{"compound": "Y6TeO12", "space_group": "R-3", "system": "at 600 K", "method": "r²SCAN", "lattice thermal conductivity [W/(m K)]": 3.3, "isotopically pure lattice thermal conductivity [W/(m K)]": 3.3, "lattice thermal conductivity in 100 nm grains [W/(m K)]": 2.6, "lattice thermal diffusivity [mm²/s]": 1.2, "isochoric heat capacity [MJ/(m³ K)]": 2.85, "heat capacity weighted anharmonic linewidth percent of frequency": 3.6}
{"compound": "ordered Mg0.5Zn0.5Se", "space_group": "R3m", "method": "r²SCAN+rVV10 and r²SCAN", "largest longitudinal e [C/m²]": 0.17, "largest longitudinal d [pC/N]": 2.9, "largest shear d [pC/N]": 5.6, "size of hydrostatic d [pC/N]": 0.1, "largest longitudinal g [mV m/N]": 39.6, "largest thickness coupling k2 [%]": 0.4}
{"compound": "In2ZnSe2S2", "space_group": "C2", "system": "at 300 K", "method": "r²SCAN+rVV10", "frequency below which heat is carried in 100 nm grains (50%) [cm-1]": 43, "frequency below which heat is carried in 100 nm grains (90%) [cm-1]": 84}
{"compound": "BaSr2RhO6", "space_group": "P21/c", "method": "r²SCAN", "remark": "has imaginary modes", "most imaginary phonon frequency [cm-1]": -82, "highest phonon frequency [cm-1]": 662}